Computed values

Compound  Symmetry  System  Functional  Remark  Hole mass (harmonic mean over directions) [m_e]
Cu2GeO2  #15  -  PBE  doubtful  1.428
spinel Y2CdS4  Fd-3m  at 0.5 GPa  LDA  -  0.449
GaAl2N3  #156  -2% (0001) biaxial strain  LDA  -  0.678
SnSiC2  P3m1  +1.2% biaxial strain in the (0001) plane  PBEsol  -  0.426